According to r2SCAN+rVV10, the reaction O-H* + Ni(dmamp)2 → O-Ni(dmamp)* + Hdmamp (first ligand exchange; dmamp = 1-dimethylamino-2-methyl-2-propoxo) on α-cristobalite SiO2(101) with 4.9 Q3 silanols (single Si-OH) per nm² (surface supercell of 1.63 nm²) has a ΔE_ZPE of the intrinsic activation barrier (adsorbed state → TS) of -0.11 eV, a ZPE(TS) − ZPE(separated reactants) of -0.12 eV, a change in the pre-reaction adsorption energy on including ZPE of -0.02 eV and a difference in zero-point energy between the separated products and the separated reactants (products minus reactants) of 0.00 eV.